DFT results

compound & symmetry & system & functional & remark & smallest-magnitude principal value of the ⁹⁵Mo hyperfine tensor [MHz] & principal value of A(⁹⁵Mo) second largest in magnitude [MHz] & largest-magnitude principal component of the molybdenum-95 hyperfine interaction [MHz] & core-polarisation component of the molybdenum-95 isotropic hyperfine interaction [MHz] \\
\hline
monoclinic HfO2 & P21/c & interstitial Mo, charge +3, spin 1/2, about C1 symmetry, nucleus: Mo with 7 O at 2.03 to 2.29 Å and 1 Hf at 2.50 Å, part of the defect and with the most spin & HSE & transition-metal guests' couplings missed their lab check; the orbital term is left out, and may be large & -2.12 & 53.1 & 95.5 & 14.5 \\